Calculated properties

Q: What does BEEF-vdW give for the (010) surface plane of Ru2CuAl3 (space group Cmmm) (6.2 Å film)?
A: The electronic DOS in a window of about ±0.2 eV centered on the Fermi energy is 0.453 states/eV per atom.

Q: What does DFT (PBEsol) give for La2SnO (space group P4/nmm)?
A: The electronic DOS in a window of about ±0.2 eV centered on the Fermi energy is 0.268 states/eV per atom.

Q: What does HISS give for the (010) surface plane of CaMg3Zn (space group P21/m) (4.3 Å film) (remark: doubtful)?
A: The electronic DOS in a window of about ±0.2 eV centered on the Fermi energy is 0.606 states/eV per atom.

Q: What does DFT (LDA) give for the (101) surface plane of VMo2B2 (space group P4/mbm) (8.2 Å film)?
A: The electronic DOS in a window of about ±0.2 eV centered on the Fermi energy is 0.557 states/eV per atom.

Task: estimate the r²SCAN+rVV10 result for the (110) surface plane of Ti3FeN (space group Cmcm) (11.4 Å film).
Answer: electronic DOS in a window of about ±0.2 eV centered on the Fermi energy 0.730 states/eV per atom

Q: What does hybrid DFT (HSE06) give for InGa2Sn (space group P4/nmm) (remark: doubtful)?
A: The electronic DOS in a window of about ±0.2 eV centered on the Fermi energy is 0.463 states/eV per atom.

Task: estimate the DFT (LDA) result for the (100) surface plane of Fe5Ir (space group Cmmm) (8.1 Å film).
Answer: electronic DOS in a window of about ±0.2 eV centered on the Fermi energy 1.175 states/eV per atom, spin polarisation in the vicinity of the Fermi level -2.88 % and highest spin magnetic moment among all atomic sites 2.625 μB

Q: What does DFT (r2SCAN) give for the (110) surface plane of RhAuCu2 (space group P4/mmm) (3.9 Å film)?
A: The electronic DOS in a window of about ±0.2 eV centered on the Fermi energy is 1.300 states/eV per atom.

Q: What does hybrid DFT (HSE06) give for the (11-20) surface plane of Ba2AuCu (space group R3m) (6.8 Å film)?
A: The electronic DOS in a window of about ±0.2 eV centered on the Fermi energy is 0.523 states/eV per atom.

Q: What does HSE03 give for the (010) surface of NiAuSn2 (space group Pmmn) (9.0 Å film)?
A: The electronic DOS in a window of about ±0.2 eV centered on the Fermi energy is 0.398 states/eV per atom.

Q: What does DFT (LDA) give for a (010) film of TiIr (about 8 Å thick ({110} on the underlying tetragonal axes), with Co for the outermost Ir)?
A: The electronic DOS in a window of about ±0.2 eV centered on the Fermi energy is 1.220 states/eV per atom.

Task: estimate the DFT (PBEsol) result for the (110) surface plane of SrAg3Ga2 (space group C2/m) (4.1 Å film).
Answer: electronic DOS in a window of about ±0.2 eV centered on the Fermi energy 0.632 states/eV per atom